Calculated properties

Task: estimate the PBEsol on r2SCAN+rVV10 geometries result for a free-standing (-111) film of 5 cation layers cut from monoclinic (P21/c) HfO2 (with 1 × (3 O replaced by 2 N) on each face per 44 Å² cell) (remark: not checked against measurements).
Answer: γ_surf (mean of both faces, relative to the crystal and free NH3 and H2O at 0 K) 3.0 J m-2, relative energy (references: monoclinic P21/c bulk, free NH3 and free H2O, 0 K) 824.6 meV per cation, ΔE per 3 O → 2 N substitution (vs. bare film, NH3 in, H2O out, negative if favorable) 5.042 eV and vacuum-level difference ΔE_vac between the two sides (absolute value) 0.00 eV